Simulation summary

potassium hexafluorovanadate(V) in R-3 by r²SCAN -> energy above hull (E_hull) 0.0 meV/atom, cohesive energy 4.44 eV atom⁻¹, density ρ 3.04 g/cc
Y6Ni13Al4 in Im-3m by r²SCAN -> plasma energy ħω_p 2.72 eV, Fermi velocity vF (rms) 3.69 ×10⁵ m/s, ρλ 25.5 ×10⁻¹⁶ Ω m²